Calculated properties

According to CCSD(T)//ωB97X-D3(BJ), gas-phase SnH$_2$I fragmenting into SnH$_2$ and atomic iodine (remark: not checked against measurements) has a BDE(0 K) of 1.63 eV.

At the optB88-vdW//rev-vdW-DF2 level, AlCl_ads → Al_ads + Cl_ads on the (111) surface of rhodium (remark: this method puts whole depositions too far uphill) shows a reaction energy E$_{rxn}$, non-interacting separate adsorbates of 0.60 eV.

At the DFT-PBEsol level, Gd-doped polar orthorhombic HfO$_2$ (Pca2₁) with Gd on 12.5% of cation sites and charge-compensating vacancies on 3.12% of O sites ((001) epitaxial film, -2% biaxial strain, alloy modeled by one Hf$_{28}$Gd$_4$O$_{62}$ SQS) (remark: not checked against measurements) shows a lattice constant a of 5.145 Å, a b-axis lattice parameter of 4.962 Å and a lattice parameter c of 5.186 Å.

According to PBEsol (partly with r2SCAN force constants) + T-matrix and Boltzmann transport, nickel substituting for silicon (NiSi) in 3C-SiC (space group F$\bar{4}$3m) (1 × 10^20 defects per cm^3, each with charge -1 and 3 unpaired electrons, no phonon scattering by free carriers) (remark: the same calculation in r2SCAN missed its lab check on dopants that give free carriers; the defect's scattering is probably a little low; leaves out scattering by the defect's spin or reorientation; may not be converged in the phonon mesh; from a small supercell, whose images affect the defect strongly) has a lattice contribution to the thermal conductivity at 200 K of 359 W/m·K, a lattice contribution to the thermal conductivity at 400 K of 177 W/m·K and a lattice contribution to the thermal conductivity at 600 K of 122 W/m·K.

At the DFT-r2SCAN level, wurtzite ZnO doped with 41.7% Be on the cation sites (zero external stress, random alloy modelled by one Zn$_{28}$Be$_{20}$O$_{48}$ SQS, no domain walls) (remark: the same calculation in r2SCAN+rVV10 missed its lab check) shows a d33 piezoelectric coefficient of 5.1 pm/V, a d31 piezoelectric coefficient of -2.8 pm/V, a d15 piezoelectric coefficient of -5.1 pm/V and a piezoelectric strain coefficient d33,f of a laterally clamped film, along c of 2.74 pm/V.

According to optB88-vdW//rev-vdW-DF2, the reaction 10 NiAl(s) + [Al(N(CH3)2)3]2(g) → 2 Ni5Al3(s) + 6 AlN(s) + 3 C(s) + 9 CH4(g) (remark: this method missed its lab check, putting depositions too far uphill) has an electronic energy change of the reaction, ΔE of -15.64 eV, a thermodynamic driving force as ΔG of reaction at 200 °C, each gas at 1 bar of -20.83 eV, a thermodynamic driving force as ΔG of reaction at 300 °C, each gas at 1 bar of -21.74 eV and a thermodynamic driving force as ΔG of reaction at 400 °C, each gas at 1 bar of -22.64 eV.

At the scalar-relativistic Hartree-Fock level, the isolated neutral Cl–Nb diatomic system (lowest-lying state found, central collision (b = 0), energy in the centre-of-mass frame) (remark: not checked against measurements) shows a distance of closest approach at 1000 eV of 0.545 Å and a distance of closest approach at 3000 eV of 0.3722 Å.

According to r2SCAN with HSE06 band edges, iridium substituting for zirconium (IrZr) in tetragonal ZrO$_2$ has a ZPL energy for hole capture by the -1 charge state of 3.44 eV, a lattice reorganization energy λ (h⁺ capture, initial q = -1) of 0.88 eV, a mean energy of the phonons coupled to hole capture by a centre of charge -1 of 76 meV, a Huang–Rhys factor (lower bound) for hole capture in the -1 charge state of 11.7, a classical barrier for nonradiative hole capture in charge state -1 of 1.85 eV and a FWHM at 300 K of the luminescence from hole capture by a centre of charge -1 of 0.64 eV.

According to DFT-r2SCAN, wurtzite AlN co-doped with Sr (8.33% of cation sites) and Sn (8.33% of cation sites) (fully relaxed, single Al$_{40}$Sr$_4$Sn$_4$N$_{48}$ SQS) (remark: the same calculation in r2SCAN+rVV10 missed its lab check) has an ε$_∞$ perpendicular to c of 4.65 and an ε$_∞$ parallel to c of 4.83.

According to ωB97X-D3(BJ), the reactant complex of the gas-phase reaction Mo(cyclo[CH2CHCHCHCHCHCH])(CO)2 + B(OH)(OSiH3)2 → MoH(cyclo[CH2CHCHCHCHCHCH])(OB(OSiH3)2)(CO)2 (singlet; second reactant: a molecular model of boron's hydroxyl; surface modeled: silica) has a S$_{rel}$ (298 K, 1 bar, separated reactants as zero) of -199.7 J/(mol K), an additional inter-reactant Mo–Si bond distance of 2.48 Å, a MBO(Mo–Si) for the additional bond between reactants 1 and 2 of 0.71, an additional inter-reactant Mo–H bond distance of 1.73 Å, a MBO(Mo–H) for the additional bond between reactants 1 and 2 of 0.54 and a Hirshfeld fragment charge (first reactant) of 0.23 e.

At the r2SCAN ΔSCF on r2SCAN+rVV10 geometries level, a C atom (bonded to 3 H and N; C-N 1.42 Å; one of 2 alike) of intact adsorbed HfCp(NMe2)3 on (2×2)-O/Ru(0001) (0.25 ML, hcp hollow) (θ = 0.99 nm⁻²) (remark: its lab check passed, but had no case like this) shows a C 1s core-level binding energy relative to E$_F$ (calibrated against one experimental peak) of 285.03 eV.

According to scalar-relativistic LDA, an isolated pair of neutral B and Lu atoms (lowest electronic state found, head-on collision, by centre-of-mass energy) (remark: not checked against measurements) has a distance of closest approach at 1000 eV of 0.4095 Å and a distance of closest approach at 3000 eV of 0.2673 Å.

According to LDA on r2SCAN+rVV10 geometries, an isolated slab with 3 metal-atom layers built from bulk ferroelectric Pca21 HfO$_2$ in the (111) orientation (polar axis [001], H$_2$O-covered surfaces (4 H$_2$O/45 Å² each)) (remark: the same calculation in r2SCAN+rVV10 missed its lab check; includes the effect of the field from its faces' net charge) has an average adsorption energy E$_{ads}$ per H$_2$O molecule, referenced to the clean slab (negative if favourable) of -1.581 eV.

According to r2SCAN+rVV10, a wurtzite-type Al$_{0.67}$Sc$_{0.33}$N(0001) capacitor with Al-terminated RuAl(001) electrodes at zero bias (8 cation layers, cation-ordered alloy with the minority species in zigzag chains, CsCl-structured RuAl strained into lattice match with the film, sharp-interface monodomain model) (remark: the same calculation in HSE06 missed its lab check; the electrode is strained by up to 5.5%) has an electron barrier height for polarization directed away from the interface of 0.78 eV, an E$_C$ − E$_F$ at the interface that the polarisation points towards of 0.82 eV, a φ$_{Bp}$ at the interface where P points from the electrode into the film of 2.53 eV and a p-type Schottky barrier with polarisation pointing towards the interface of 2.49 eV.

At the DFT-r2SCAN level, an In atom (bonded to 5 O at 2.06 to 2.20 Å) in amorphous In2O3 (defect-free, quenched sample 3) (remark: such values missed their lab check, which had only other elements; a learned potential made the glass; the sign means little, as η is near 1) shows a ¹¹⁵In NMR quadrupolar coupling parameter C_Q of 147 MHz and an asymmetry η$_Q$ of the quadrupole coupling tensor of 0.95.

According to transition-state theory on optB88-vdW//r2SCAN+rVV10 (no better than guessing on published processes), the initial uptake of bis(ethylbenzene)molybdenum after the inhibitor aniline (100 Pa; a full layer wherever it stays) on bare TiN(100) versus amorphous Al2O3 with 7.2 OH per nm² (precursor at 10 Pa) (remark: r2SCAN+rVV10 missed its lab check on sticking probabilities; first steps on ideal surfaces, not a film's selectivity; one patch of a glass that a learned potential made; the limits are for a further step that takes 1 s or no time; the slab has a lower form; this approach missed its lab check on selectivity; uptake on TiN(100) may be too low) has a lower bound of log10 of the TiN(100)-to-Al$_2$O$_3$ uptake-rate ratio at 150 °C of -46.7 and an upper end of the estimated range of log10 of the TiN(100)-to-Al$_2$O$_3$ uptake rate ratio at 150 °C of -39.6.

At the DFT-r2SCAN level, an extra Y atom in amorphous Si3N4 (charge 0, mean over cells' lowest sites) (remark: a learned potential made the glass; the guest binds to a flaw of the glass in some cells; an electronic state is unsure; charge or spin leaves the guest in some cells) shows a q$_{Bader}$(Y) of 1.98 e and a total spin magnetic moment of 1 μ_B.

According to DFT-r2SCAN, a hafnium–vacancy defect pair (HfIn–VGa) in InGaZnO$_4$ (space group P2/m) (Ga and Zn ordered in rows, charge -2, on the In site with 6 O at 2.15 to 2.21 Å, atom: O with 1 Ga at 1.80 Å and 2 Zn at 1.88 to 2.01 Å, 2.2 Å from the defect) has a ground-state q$_{Bader}$(O) of -1.26 e and a defect-induced change in the Bader charge on oxygen of 0.04 e.

At the HSE06 (partly with r2SCAN force constants) + T-matrix and Boltzmann transport level, sulfur substituting for nitrogen (SN) in GaN (defects of charge +1 at 1 × 10²⁰ cm⁻³, no scattering by free electrons or holes) (remark: the same calculation in r2SCAN missed its lab check on dopants that give free carriers; the defect's scattering is probably a little low) shows a lattice thermal conductivity perpendicular to the c axis at 300 K of 163 W/m·K and a κ$_{ph}$(300 K) along c of 158 W/m·K.

At the DFT-HSE06 level, a substitutional nitrogen impurity (NSi) in Si (charge 0, spin 1/2, about C3v symmetry, nucleus: Si with 4 Si at 2.32 to 2.35 Å, 2.32 Å from the atom with the most spin, mean of 3 alike) (remark: the isotropic part lacks core polarization) shows a smallest-magnitude principal value of the ²⁹Si hyperfine tensor of 6.65 MHz, a median-magnitude eigenvalue of A(²⁹Si) of 9.57 MHz and a largest-magnitude principal component of A(²⁹Si) of 11.2 MHz.

At the PBE0-D3(BJ)//ωB97X-D3(BJ) level, gaseous GaCl2(SMe) (name: dichloro(methanethiolato)gallium) (remark: not checked against measurements) shows a vertical ionisation energy (VIE) of 9.69 eV, an adiabatic ionisation potential (AIP) of 9.28 eV, an E(neutral) − E(anion) with both at the neutral equilibrium geometry of 0.17 eV, an EA_adiab of 1.51 eV and a vertical detachment energy (VDE) of the anion of 2.68 eV.

According to ωB97M-V//ωB97X-D3(BJ), gas-phase cleavage of the parent ion Si(SiH$_3$)Cl⁺ into the fragment ion Si(SiH$_3$)⁺ and atomic Cl (remark: not checked against measurements) has a ΔE of dissociation at 0 K of 3.76 eV.

According to DFT-r2SCAN, AlN (space group P63mc) (wurtzite structure, in uniaxial strain normal to (0001), lateral lattice held) has a strain energy at 16.5% tensile strain of 282.9 meV per atom and a strain energy at 18% tensile strain of 321.8 meV per atom.

According to HISS, F interstitial in amorphous In-Ga-Zn-O (In:Ga:Zn = 2:2:1) (fluoride site in the -1 state, F bound to 3 In (2.19, 2.25, 2.56 Å), E$_F$ at the CB edge, vs. ½F$_2$) (remark: a learned potential made the glass; not checked against measurements; one site in one model; includes a lasting rearrangement of the glass) has a charged-state formation energy (q = -1) of -4.04 eV.